Calculated properties

Calculations on Na3TeO4Cl [P-43m] with HSE06 hybrid DFT yield a theoretical min. direct gap of 4.716 eV.
Calculations on Co2NiGe2 [R3m] (at 8 GPa) with r2SCAN meta-GGA yield a lattice constant a of 3.842 Å, a c-axis length of 13.24 Å, a ρ of 9.472 g/cm^3, a mean nearest-neighbor separation of 2.331 Å, a min. Co–1NN distance of 2.307 Å and a d_max from Co to its first coordination shell of 2.971 Å.